First-principles data

Calculations on Sr3In2SnGe in Imm2 with optB88-vdW (remark: doubtful: it includes the strain energy of another functional's geometry) yield a ΔHf of -0.64 eV atom⁻¹. Calculations on FeIr4Al3 in P4/mmm with MACE-MPA-0 (machine-learned potential) yield a ΔHf of -0.71 eV atom⁻¹. Calculations on MgHg8 in I4/mmm with PET-OMAD-S (machine-learned potential) (remark: doubtful: it relaxed to a cell whose proportions differ from the given one's by over 8%) yield a ΔHf of -0.06 eV atom⁻¹. With BEEF-vdW, we obtain for Hf2NbGe2 in P4/mbm a ΔHf of -0.64 eV atom⁻¹.